DFT results

With r2SCAN, we obtain for trigonal Na3LuSb2F12 (P3) an enthalpy of formation of -3.1 eV per atom. With r2SCAN+rVV10, we obtain for tetragonal calcium iron oxide CaFeO2 (P-4m2) an enthalpy of formation of -2.3 eV per atom. Calculations on LuY3ZrIn3 (P-6c2) with r2SCAN yield an enthalpy of formation of -0.5 eV per atom. With PBEsol, we obtain for cubic CaTl2Bi intermetallic (Fm-3m) an enthalpy of formation of -0.3 eV per atom.